Computed values

According to DFT-r2SCAN, a thin (100)-oriented layer of Ba3AuAg3 (thickness ≈ 11 Å, indices referred to the ordered cell) has a work function Φ of 2.4 eV.